gas-phase reaction RuI2 → RuI + I
functional: PBE0-D3(BJ)
remark: not checked against measurements; spin-orbit coupling is treated only roughly
ΔH_diss(298 K) of the bond: 270.6 kJ/mol
ΔS of reaction at T = 298 K and p = 1 bar: 123 J/(mol K)

the gas-phase reaction BMe2Et → BMe2 + Et
functional: ωB97M(2)//PBE0-D3(BJ)
remark: not checked against measurements
ΔH_diss(298 K) of the bond: 423.2 kJ/mol